Simulation summary

With WC, we obtain for tetragonal Y2AsN (#123) (at p = 10 GPa) (remark: without LO-TO splitting) a highest phonon wavenumber at q = 0 (without LO–TO splitting) of 331 cm-1.
With PBEsol, we obtain for SrMgZn2Al2 (P-3m1) a density of states within about 0.2 eV of the Fermi energy of 0.398 states/eV per atom, a Drude plasma energy ħω_p averaged over directions of 4.906 eV, an intraband plasma energy for polarisation parallel to the basal plane of 5.035 eV, an intraband plasma energy for polarisation parallel to the c axis of 4.636 eV, a ⟨ρλ⟩ (orientational average) of 15.30 10⁻¹⁶ Ω m² and a resistivity–mean free path product in the basal plane of 14.59 10⁻¹⁶ Ω m².
With PET-OMAD-S (machine-learned potential), we obtain for tetragonal Cu2AgZn3 (#123) a volume per atom of 13.2 Å³/atom.
Calculations on trigonal Al3Ir (#164) with SG4 yield a volume per atom of 15.1 Å³/atom.
With r²SCAN, we obtain for tetragonal Ag2RuZr (#123) a ρ0λ along c of 36.41 10⁻¹⁶ Ω m².
Calculations on 1T-hafnium(IV) selenide (at p = 1.5 GPa) with rev-vdW-DF2 yield a volume per atom of 24.0 Å³/atom.
Calculations on Ni2C (I4/mcm) (at 8 GPa) with r²SCAN (remark: without LO-TO splitting) yield a highest phonon wavenumber at q = 0 (without LO–TO splitting) of 443 cm-1.
With PBEsol, we obtain for orthorhombic Al2Zn2Ca (#69) a volume per atom of 18.7 Å³/atom.